DFT results

| Crystal | Symmetry | Theory | a-axis length [Å] | b [Å] | Lattice constant c [Å] | Theoretical density [g/cc] | ⟨dNN⟩ [Å] |
|---|---|---|---|---|---|---|---|
| PbSnMgTe3 | C2 | HSE06 | 7.730 | 13.31 | 4.422 | 6.523 | 3.047 |